* Ta₄CoSi (tantalum cobalt silicide) in I422, #97, +1.6% [110] uniaxial strain: r2SCAN+rVV10 density of states within about 0.2 eV of the Fermi level 0.865 states/eV per atom, energy relative to the unstrained cell 3.978 meV/atom, uniaxial stress, positive in tension 4.975 GPa